Calculated properties

formula; system; method; q_B(reacting C, TS) from Bader charge analysis [e]; q_B(reacting H, TS) from Bader charge analysis [e]
bare copper(111); "reaction [C4H9O3P]H* + RuO4 → [C4H9O3P]ORuO2(OH)* at a full inhibitor layer of butylphosphonic acid (bound by BuPO3H2 → PC4H10O3* + ½ H2; 5.4 per nm²), surface cell area 1.48 nm²"; r2SCAN+rVV10; -0.07; 0.41